First-principles data

r²SCAN gives the (100) ordered AlP0.5As0.5 surface (space group Pmn21) (7.9 Å film) an E_vac − E_VBM of 5.9 eV.
SCAN+rVV10 gives the (010) InGaAl3P5 surface (space group Imm2) (7.8 Å film) an E_vac − E_VBM of 5.7 eV.
TM gives a sheet of InSbSe3 (space group Cmc21) (2 layers) an E_vac − E_VBM of 5.1 eV.
r²SCAN gives the (111) Fr2PdBr6 surface (space group Fm-3m) (6.2 Å film) an E_vac − E_VBM of 6.3 eV.